hydroxylated monoclinic HfO2(-111), with 2.3 terminal OH and 2.3 bridging OH per nm², Cl atom (bonded to Al, and to Hf of the surface; accepting an H bond from O) of intact adsorbed AlMeCl2, coverage 0.76 per nm² by HSE06 ΔSCF on r2SCAN+rVV10 geometries (remark: its lab check passed, but had no case like this; a bond of the surface opens) → E_B(Cl 2p3/2) (adsorbate-free surface E_vac = 0, calibrated to one experimental line) 204.17 eV
GaN(10-10), with one NH2 on each top Ga and one H on each top N, Cl atom (bonded to Mo; Cl-Mo 2.32 Å) of intact adsorbed MoO2Cl2, coverage 1.01 per nm² by PBEsol ΔSCF on r2SCAN+rVV10 geometries (remark: its lab check passed, but had no case like this) → E_B(Cl 2p3/2) (adsorbate-free surface E_vac = 0, calibrated to one experimental line) 202.65 eV
clean (100)-oriented TiN surface, Cl atom (bonded to Ti of the surface) of reacted SiMeCl3 (split into CH3Cl2Si (on Ti) and Cl (on Ti)), areal coverage of 0.86 per square nanometer by PBEsol ΔSCF on r2SCAN+rVV10 geometries (remark: its lab check passed, but had no case like this; other products may be lower) → Cl 2p3/2 core-level binding energy (CLBE, Fermi-level reference, aligned to one measured peak) 198.03 eV